bare Mo(110) versus methylated amorphous SiO$_{2}$ (a model of SiOCH), with 2.8 Si-CH$_{3}$ and 1.4 OH per nm², initial uptake of bis(ethylcyclopentadienyl)ruthenium after the inhibitor 3-hexyne (100 Pa; a layer with a one-molecule gap in each cell wherever it stays), precursor at 10 Pa / transition-state theory on rev-vdW-DF2//r2SCAN+rVV10 (no better than guessing on published processes) (remark: this method missed its lab check on sticking probabilities; first steps on ideal surfaces, not a film's selectivity; one patch of a glass that a learned potential made; the limits are for a further step that takes 1 s or no time; the slab may have a lower form; this approach missed its lab check on selectivity; uptake on Mo(110) is rough; uptake on SiOCH may be too high) / lower bound on log10 of the ratio of uptake rates, Mo(110) to SiOCH, at 150 °C 15.0 / orders of magnitude by which uptake on Mo(110) is faster than on SiOCH at 150 °C, upper limit 17.9